Computed values

Q: What does HSE06@PBE give for the (10-10) surface of Li2HCl (R-3m) (3.8 Å film)?
A: The IP is 6.33 eV.

Task: estimate the rSCAN result for a (11-20)-oriented ordered AlP0.4As0.6 surface (R3m, #160) (4.0 Å thick film).
Answer: IP 6.11 eV

Task: estimate the DFT (r2SCAN) result for a (010)-oriented Tl3AsSe2S surface (Cm, #8) (4.8 Å thick film).
Answer: IP 4.69 eV

Task: estimate the HSE06@PBE result for a (10-10) film of GaN (about 11 Å thick).
Answer: IP 6.51 eV

Q: What does DFT (r2SCAN) give for the (001) surface of diamond-cubic Ge (Fd-3m) (8.5 Å film, hydrogen-capped)?
A: The IP is 4.94 eV.

Q: What does DFT (r2SCAN) give for the (110) surface of rock-salt ZnO (Fm-3m) (10.7 Å film)?
A: The IP is 5.21 eV.
Measurements on ZnO (P63mc) find an ionisation energy of 7.7 eV (hole-blocking layer, quoted as HOMO level).

Task: estimate the DFT (PBEsol) result for a (11-20)-oriented ordered Cd0.5Hg0.5Se0.25Te0.75 surface (P3m1, #156) (4.5 Å thick film).
Answer: IP 5.39 eV

Task: estimate the DFT (PBE) result for a sheet of Ge4SeS3.
Answer: IP 4.80 eV

Task: estimate the RPBE result for the (110) surface of GeSiO4 (C2221) (15.2 Å film).
Answer: IP 7.85 eV

Q: What does vdW-DF-C09 give for a (11-20)-oriented film of LiGaTe2 (lithium gallium telluride) (≈11-Å-thick layer, indices in the ordered crystal's lattice basis)?
A: The IP is 5.06 eV.

Q: What does PBE+D3 give for a (0001)-oriented phenacite-type germanium nitride surface (6.2 Å thick film)?
A: The IP is 6.21 eV.

Q: What does hybrid DFT (HSE06) give for a two-dimensional (2D) nanosheet of SrFI (P4/nmm, #129) (2-layer)?
A: The IP is 7.40 eV.

Task: estimate the DFT (PBE) result for a (010)-oriented ordered Mg0.25Cd0.5Zn0.25Te surface (Cm, #8) (9.2 Å thick film).
Answer: IP 5.43 eV

Q: What does DFT (PBEsol) give for the (100) surface of BiTaTe4 (Pmn21) (3.9 Å film)?
A: The IP is 5.52 eV.

Task: estimate the HSE06@PBE result for the (11-20) surface of AlInO3 (R3c) (10.4 Å film).
Answer: IP 7.86 eV

Task: estimate the DFT (r2SCAN) result for a (0001)-oriented α-quartz silica surface (P3221, #154) (9.2 Å thick film).
Answer: IP 8.76 eV
In the lab, SiO2 (amorphous) shows an ionisation energy of 9.4 eV.